First-principles data

Within r²SCAN, Si dangling bond back-bonded to two Si and one O near the HfO₂/Si(001) interface (0.4 Å into the Si from interface 1, the upper (001) face of Si against HfO2, total charge 0, reaction: Si-H + H′2 → Si-H′ + HH′) (remark: one path at one site in one model; the same calculation in HSE06 missed its lab check) is found to have an energy of the initial state relative to the neutral passivated site alone and H2 in the gas of 0.21 eV and an energy of the transition state relative to the neutral passivated site alone and H2 in the gas of 2.26 eV. Potassium substituting for gallium in beta-Ga₂O₃ [C2/m, #12] (gallium site having 6 oxygen neighbours, mean distance 2.00 Å, excess of spin-up over spin-down worth 0 μB at charge 0 and 1 μB at charge -1) was studied in HSE (remark: a lower electronic state was found; one charge is never the lowest (negative U); the host also self-traps holes; from an extrapolated curve; such barriers missed their lab check, and real ones can be far lower), where its Marcus capture barrier (hole capture at charge -1) equals 0.22 eV. Cadmium diffusion by exchange with a vacancy in trigonal W₂C [P3̄1m, #162] (replacing tungsten, with a tungsten-site vacancy as its partner) was studied in PBEsol on r2SCAN geometries (remark: the same calculation in r2SCAN missed its lab check), where its activation energy of diffusion at a fixed vacancy concentration equals 3.04 eV. Strontium substituting for hafnium neighboring yttrium substituting for hafnium in ferroelectric orthorhombic HfO₂ (charge 0, spin 1/2, about C1 symmetry, nucleus: Hf with 7 O at 2.02 to 2.25 Å, 4.39 Å from the atom with the most spin) was studied in r2SCAN on HSE06 geometries (remark: a lower, rearranged state exists; the electron may be partly the host's own; the isotropic part lacks core polarization), where its isotropic ¹⁷⁷Hf hyperfine coupling a equals 4.09 MHz and its axial ¹⁷⁷Hf hyperfine coupling b (A∥ = a + 2b) equals 2.71 MHz. A C atom (bonded to 3 H and Ga; C-Ga 1.99 Å) of intact adsorbed GaMe3 on (101̄0)-oriented β-Si₃N₄ with surface concentrations of 4.5 × 10¹⁴ NH₂/cm² and 4.5 × 10¹⁴ NH/cm² (adsorbate coverage of 0.76 per nm²) was studied in r2SCAN ΔSCF on r2SCAN+rVV10 geometries (remark: its lab check passed, but had no case like this), where its core-level C 1s binding energy (from the vacuum level of the adsorbate-free surface, calibrated to one measured line) equals 287.56 eV. Within HSE, copper at an interstitial site in zinc-blende GaSb [F4̄3m, #216] (in the most stable geometry along its diffusion pathway) (remark: a rival form or path lies close; not checked against measurements) is found to have a relaxation volume (charge +1, Fermi level at the valence band top) of 12.2 Å³ and a relaxation volume (charge +1, Fermi level at the conduction band bottom) of 36.7 Å³. Magnesium substituting for titanium in anatase TiO₂ (μ_tot(q = -1) = 1 μB, μ_tot(q = -2) = 0 μB) was studied in r²SCAN (remark: one charge is never the lowest (negative U); from an extrapolated curve; such barriers missed their lab check, and real ones can be far lower), where its Marcus capture barrier (electron capture at charge -1) equals 0.37 eV. polar Pca2₁ ZrO₂ containing Ca on 6.25% of cation sites together with compensating O-site vacancies on 3.12% of O sites (film orientation (111), biaxial strain 0%, alloy model: one Zr₃₀Ca₂O₆₂ SQS, domain state: single, tensor axes: 1 = long axis, 3 = P direction from the fluorite reference) was studied in GGA-PBEsol (remark: not checked against measurements; the polar phase is strongly distorted), where its piezoelectric constant d33,f of a clamped film (along its normal) equals 2.48 pm/V. Within LAK on r2SCAN geometries, a Zn atom (bonded to 4 O at 1.95 to 2.01 Å) in non-crystalline In-Zn oxide of metal composition In:Zn = 1:2 (pristine, quenched model 6) (remark: such values missed their lab check; a learned potential made the glass; the sign means little, as η is near 1) is found to have a quadrupole coupling C_Q of ⁶⁷Zn of 6.1 MHz. Within rev-vdW-DF2, the band of the symmetric C-H stretch of CH2 bonded to C and O (the lower in wavenumber of 2 such; one mode per cell) at the reacting site after the step O-HfCl3* + glycol → O-HfCl2(OCH2CH2OH)* + HCl (earlier: HfCl4 binds at O-H and loses Cl as HCl) on α-cristobalite SiO2(101) with 4.9 single silanols per nm² (1.6 nm² cell) (remark: such values missed their lab check in r2SCAN+rVV10; the product may have lower forms) is found to have a harmonic wavenumber of 2915 cm-1. A Zn atom (neighbours O at 1.89, 2.06 and 2.08 Å; H at 1.74 Å; nearest metal Zn at 2.94 Å; 1.74 Å from the defect) at an O vacancy holding two H (charge +2; as one H on metal and a hydroxyl; the missing O was bonded to 1 In and 2 Zn; nearest metals Zn at 1.7 Å, In at 2.1 Å, Zn at 2.5 Å, In at 3.4 Å and In at 3.5 Å) in amorphous In-Zn oxide (In:Zn = 2:1) was studied in LAK ΔSCF on r2SCAN geometries (remark: not checked against measurements; a learned potential made the glass; without the cell's charged background, about 0.2 eV higher per unit of positive charge), where its core-level Zn 2p binding-energy shift (relative to its element's mean in the defect-free film) equals 0.84 eV. Within rev-vdW-DF2//r2SCAN+rVV10, the reaction AlCl3 → AlCl2* + Cl* (dissociative adsorption) on bare Cu(111) surface (0.88 nm² slab cell) (remark: not checked against measurements) is found to have an adsorption energy before reaction (negative if bound) of -1.23 eV and a reaction energy (from the separated reactants to the product) of -1.10 eV. Within rev-vdW-DF2, atomic H adsorbed on Al/Sc-terminated Al3Sc(111) precovered with 2.5 acac per nm² (2.03 nm² cell, acac: acetylacetonate) (remark: this method missed its lab check on clean surfaces; the clean surface's cell may differ in width) is found to have a change in adsorption energy from the clean surface (positive if weaker) of 0.13 eV. Within r2SCAN with semicore states, a Zn atom (bonded to 5 O at 1.96 to 2.13 Å) in non-crystalline In-Zn oxide of metal composition In:Zn = 1:3 (pristine, quenched model 7) (remark: such values missed their lab check; a learned potential made the glass; the sign means little, as η is near 1) is found to have a quadrupole coupling C_Q of ⁶⁷Zn of 10.0 MHz. the aqueous oxidation of the Si-As bond of SiH2(OH)-AsH2 (a cluster model of arsenic-doped silicon) by H2O2 with F⁻ (3 additional explicit waters, 1 M preassociated etchant, alternative (not the lowest) path, multistep oxidation) was studied in LC-ωPBE-D3(BJ)/SMD//B3LYP-D4 (remark: this method missed its lab check), where its Gibbs energy barrier at 25 °C (largest rise from the reactants or any minimum reached first) equals 88.1 kJ/mol. Ca at the Cu/β-Si₃N₄ coincidence phase boundary, (111) plane of Cu against (0001) plane of β-Si₃N₄ (one solute per 0.50 nm² of interface, lattice-matched at 9:1 surface cells with a 0° twist, mismatch strain of -0.3% and -0.3% taken up by Si₃N₄) was studied in r²SCAN (remark: this method missed its lab check; an idealized interface, with no sites tried inside the Si3N4; the conductor would break within itself first; the fracture surfaces are metastable), where its Rice-Wang change in the work of separation per solute atom (negative if embrittling) (solute on the Cu fracture surface) equals -1.21 eV and its change in the work of separation per area (solute on the Cu fracture surface) equals -0.39 J/m². a Si dangling bond (backed by two Si and one Ge) with added H near the interface of nitrided SiO2 on Si0.75Ge0.25(110) strained to Si (0.7 Å into the Si0.75Ge0.25 from interface 1) was studied in HSE (remark: one site in one model; a lower structure may be missing; this method missed its lab check), where its binding energy (positive if bound) relative to interstitial H 9.5 Å into the Si0.75Ge0.25 (Fermi level at the VBM of Si0.75Ge0.25) equals 2.21 eV, its binding energy (positive if bound) relative to interstitial H 9.5 Å into the Si0.75Ge0.25 (Fermi level at mid-gap of Si0.75Ge0.25) equals 2.66 eV and its binding energy (positive if bound) relative to interstitial H 9.5 Å into the Si0.75Ge0.25 (Fermi level at the CBM of Si0.75Ge0.25) equals 2.10 eV. Within HSE, a-In-Sb-O (In:Sb = 5:1) containing an H_i defect (remark: a learned potential made the glass; not checked against measurements; some of its traps are shallow in r2SCAN, and may ionise in a larger cell) is found to have a standard deviation over sites of the energy as a hydroxyl beside two trapped electrons less that as a hydride (charge -1) of 0.32 eV. Within r²SCAN, a single Ni atom inserted into an amorphous SiCN:H network with 21 at.% H (charge state +1, EF at midgap, averaged over the lowest-energy site of each cell) (remark: not checked against measurements; the glass is a bond-switching model; the guest binds to a flaw of the glass in some cells; the glass settled further in some cells) is found to have a solution energy (against bulk Ni) of 1.28 eV and a solution energy (against a free Ni atom) of -3.31 eV. Within DLPNO-CCSD(T)/CBS//B3LYP-D4 plus ωB97M-V/SMD solvation, the aqueous cleavage of the Si-O bond of Si(OSiH3)(OH)2-OSiH3 (a cluster model of SiO2) by OH⁻ (1 further explicit water, etchant at 1 mol/L, associative path) (remark: this method missed its lab check; with so few waters the barrier may be far off) is found to have a Gibbs energy barrier at 25 °C (largest rise from the reactants or any minimum reached first) of 56.5 kJ/mol and a log10 of the Eyring rate per bond in s⁻¹ (25 °C, 1 mol/L of etchant) of 2.9. Substitutional Se on the Ge site at the 30° Shockley partial dislocation in cubic Ge [Fd3̄m, #227] (Burgers vector 1/6⟨112⟩, line along ⟨110⟩, glide plane (111), core structure: glide set, with its core atoms paired along the line, one defect per 16.1 Å of line) was studied in dielectric-dependent r2SCAN hybrid on r2SCAN geometries (remark: the same calculation in r2SCAN missed its lab check in Si; an electronic state is unsure), where its binding energy to the dislocation (positive if they attract, Fermi level at mid-gap, charge 0 at the core and +1 in the bulk) equals 0.95 eV. Within optB88-vdW//rev-vdW-DF2, the reaction H2* → 2 H* on Si-terminated NiSi2(111) precovered with 15.6 Si per nm² (1.15 nm² cell) (remark: the same calculation in rev-vdW-DF2 missed its lab check on clean surfaces' barriers) is found to have an activation barrier from the adsorbed reactant of 1.00 eV, a reverse activation barrier from the separately adsorbed products of 1.28 eV, an energy of the transition state relative to the gas-phase reactant of 0.95 eV and an energy of the transition state less that on the clean surface, both relative to the gas of 0.18 eV. The reaction Zr-O + HBr → Zr-Br + H-O of one molecule with one Zr-O bond in amorphous-phase Zr₂Al₂O₇ (minimum from a search over such bonds) was studied in rev-vdW-DF2 on r2SCAN+rVV10 geometries (remark: the same calculation in r2SCAN+rVV10 missed its lab check on reaction energies; a learned potential made the glass; the search is unsure in glasses with a metal; the attacked bond doesn't fully break), where its reaction energy (from the free gas and the empty glass, negative if favourable) equals 0.25 eV. Within r²SCAN, P vacancy (V_P) near the heterojunction of pseudomorphic In₀.₅Ga₀.₅P with GaAs(001) (0.7 Å into In₀.₅Ga₀.₅P from interface 1, local environment 3 Ga + 1 In) (remark: one site in one model; includes a wider rearrangement of the stack; not converged with the cell's size; the same calculation in HSE06 missed its lab check) is found to have an effective correlation energy U (charge -2) of 0.02 eV. the gas-phase ligand exchange VOCl3 + Al(N(CH3)2)3 → VO(N(CH3)2)Cl2 + Al(N(CH3)2)2Cl was studied in PW6B95-D3(BJ)//ωB97X-D3(BJ) (remark: not checked against measurements), where its reaction enthalpy at 298 K equals -100.0 kJ/mol. a single interstitial Mg atom in a-Y₂O₃ (charge state +2, EF at midgap, averaged over the lowest-energy site of each cell) was studied in DD-PBE0 on r2SCAN geometries (remark: not checked against measurements; a learned potential made the glass), where its solution energy (against a free Mg atom) equals -4.78 eV. Within r²SCAN, antimony substituting for nitrogen in 2H-AlN (μ_tot(q = +6) = 0 μB, μ_tot(q = +5) = 1 μB) (remark: one charge is never the lowest (negative U); an unsure charge correction) is found to have a mass-weighted displacement ΔQ between the charge states (+6/+5) of 2.94 amu^½ Å and a largest displacement of an atom between the charge states (+6/+5) of 0.22 Å. a free-standing (101) film of 8 cation layers cut from polar orthorhombic (Pca21) ZrO2 (polar axis c, with 1 × (O replaced by 2 Cl) on each face per 37 Å² cell, faces named by its polarization as cut) was studied in r2SCAN+rVV10 (remark: not checked against measurements; the film left that phase as it relaxed, and what it became depends on the search; the bare film is only metastable), where its energy change from the bare film (per O replaced by 2 Cl, taking up HCl and giving off H2O, negative if favorable) equals -3.376 eV. the first transition state in the aqueous cleavage of the Si-C bond of SiF3-C2H5 (a cluster model of a low-k film, as made or after a plasma) by water (3 further explicit waters, in pure water, associative path; at this point: Si-O forms) was studied in ωB97M-V/SMD//B3LYP-D4, where its Si-C Wiberg bond order (bond to the leaving group) equals 0.82, its intrinsic atomic orbital charge on the central Si equals 1.99 e, its intrinsic atomic orbital charge on the leaving C equals -0.75 e and its Si-O Wiberg bond order (forming bond) equals 0.09. a single interstitial Ti atom in a-W₅₀Si₂₀N₃₀ (largest interstitial voids as initial sites, relaxed, arithmetic mean over sites) was studied in r²SCAN (remark: a learned potential made the glass), where its Bader charge of Ti (at the easiest hop's saddle) equals 1.41 e, its Bader volume of Ti (at the easiest hop's saddle) equals 9.4 Å³, its magnetic moment of Ti (at the easiest hop's saddle) equals 0 μB and its distance from Ti to its nearest atom (at the easiest hop's saddle) equals 1.99 Å. Within r²SCAN, an O atom (bonded to 4 In; 3.13 Å from the defect) at an O vacancy holding one H (charge +1; as H on metal; the missing O was bonded to 3 In and 1 Ga; nearest metals In at 2.0 Å, In at 2.4 Å, Ga at 2.5 Å, In at 2.6 Å and In at 2.8 Å) in non-crystalline In-Ga oxide of metal composition In:Ga = 3:1 (remark: such values missed their lab check; a learned potential made the glass; includes a lasting rearrangement of the glass; the sign means little, as η is near 1) is found to have a quadrupole coupling C_Q of ¹⁷O of -1.97 MHz and a field-gradient asymmetry η of 0.98. the reaction SiH2I2* → SiH2I* + I* on Si-terminated MnP-type RhSi(011) (axes b < a < c) precovered with 4.4 CH2CHCH2 per nm² (simulation cell of 1.58 nm² in the surface plane) was studied in r2SCAN+rVV10//rev-vdW-DF2 (remark: the same calculation in rev-vdW-DF2 missed its lab check on clean surfaces' barriers; the layer rearranges into a higher form than its reference, and a lower one may exist; a lower path may have been missed; the saddle is mainly another motion than the bond's breaking), where its activation barrier from the adsorbed reactant equals 1.88 eV, its reverse activation barrier from the separately adsorbed products equals 2.46 eV and its energy of the transition state relative to the gas-phase reactant equals 1.36 eV.